Computed values

Crystal	Case	Theory	Remark	Initial-state part of the Si 2p3/2 binding-energy shift relative to Si bonded to 3 H and N in gas-phase SiH$_3$(NiPr$_2$) [eV]
hydroxylated hexagonal La$_2$O$_3$(0001) with a surface OH concentration of 10.0 × 10¹⁴ cm⁻²	Si atom (in SiH3; bonded to 3 H, and to O of the surface) of the adsorbed product of the step O-H* + SiH3(NiPr2) → O-SiH3* + HNiPr2, 0.83 nm⁻² coverage	r2SCAN ΔSCF on r2SCAN+rVV10 geometries	not checked against measurements; one of several forms of this termination; the surface is metastable, as it has a lower form; the product may have lower forms	-0.33